First-principles data

Formula	Space group	Case	Method	low-frequency dielectric constant	experiment
anatase (titanium dioxide)	-	(001) biaxial strain, ε = +1%	PBEsol+D3(BJ)	57.8	unstrained TiO2 (anatase, I41/amd): static permittivity = 31 (298 K, at 1 MHz)
Ba2F2ClI	P4mm, No. 99	uniaxial ε_[110] = +1%, ε⊥ = 0	DFT-PBEsol	9.3	-